DFT results

Formula, Method, Remark, Result
dissociation of adsorbed CF2C(O)O into adsorbed CFC(O)O and F on Ru(0001), harmonic transition-state theory on optB88-vdW//rev-vdW-DF2, the same calculation in rev-vdW-DF2 missed its lab check on barriers, "lg(k_fwd/s⁻¹) at 200 °C 8.7; lg(k_fwd/s⁻¹) at 300 °C 9.4; lg(k_fwd/s⁻¹) at 400 °C 9.9; log10 kb (s⁻¹ per site, unit coverages) at 300 °C 5.8"
SiCl2(a) → SiCl(a) + Cl(a) on the Si-terminated (112) face of the tetragonal polymorph of MoSi2, harmonic transition-state theory on r2SCAN+rVV10//rev-vdW-DF2, the same calculation in rev-vdW-DF2 missed its lab check on barriers, "lg(k_fwd/s⁻¹) at 200 °C 8.6; lg(k_fwd/s⁻¹) at 300 °C 9.3; lg(k_fwd/s⁻¹) at 400 °C 9.8; log10 γ at 300 °C, γ = reaction probability per gas-surface collision 0.0"